DFT results

monoclinic NaFe₂O₃ [No. 11]
functional: r2SCAN+U
slope of Eg versus pressure: -13.9 meV/GPa
calculated volumetric deformation potential of the energy gap: 1.79 eV
calculated direct band gap deformation potential ∂Eg,dir/∂ln V: 0.85 eV
logarithmic volume derivative of the magnetic moment: 0.10
bulk modulus: 129 GPa

monoclinic BaB₂Se₄ [No. 9]
functional: r2SCAN+rVV10
slope of Eg versus pressure: -129 meV/GPa
calculated volumetric deformation potential of the energy gap: 3.65 eV
calculated direct band gap deformation potential ∂Eg,dir/∂ln V: 2.99 eV
bulk modulus: 28.3 GPa

orthorhombic CoFeO(PO₄) [No. 62]
functional: r2SCAN+U
slope of Eg versus pressure: 3.7 meV/GPa
calculated volumetric deformation potential of the energy gap: -0.55 eV
logarithmic volume derivative of the magnetic moment: 0.07
bulk modulus: 150 GPa

Ca3GaP3 [Pnma]
functional: r2SCAN
slope of Eg versus pressure: -34.0 meV/GPa
calculated volumetric deformation potential of the energy gap: 1.83 eV
calculated direct band gap deformation potential ∂Eg,dir/∂ln V: 1.83 eV
bulk modulus: 53.7 GPa